Compound & Symmetry & System & Method & Remark & Voronoi spin population of the atom [electrons] \\
\hline
Si & - & substitutional tungsten dopant, charge -1, spin 1/2, about D2d symmetry, nucleus: Si with 4 Si at 2.35 to 2.36 Å, 3.88 Å from the atom with the most spin, mean of 8 alike & DD-PBE0 on HSE06 geometries & - & 0.005 \\
4H-SiC & No. 186 & magnesium-silicon pair (Mg_Si–Si_C), 4H polytype, charge -1, spin 1/2, on the quasi-cubic site of C and the quasi-cubic site of Si, about C3v symmetry, nucleus: C with 4 Si at 1.87 to 1.90 Å, 3.26 Å from the atom with the most spin, mean of 3 alike & r2SCAN on HSE06 geometries & - & 0.028 \\
o-HfO2 & No. 29 & aluminum-tantalum pair (Al_Hf–Ta_Hf), charge +1, spin 1/2, about C1 symmetry, nucleus: Hf with 7 O at 2.04 to 2.26 Å, 3.68 Å from the atom with the most spin & PBEsol on HSE06 geometries & the electron may be partly the host's own & -0.001 \\